Calculated properties

α-quartz SiO2(0001) with 9.7 F per nm², surface O atom (bonded to 2 Si; 2.4 Å below the surface's top heavy atom; one of 7 alike) by r2SCAN on r2SCAN+rVV10 geometries -> ground-state QTAIM charge of O -1.61 e, net Bader charge of the core-ionized oxygen atom, core-hole charge included -0.89 e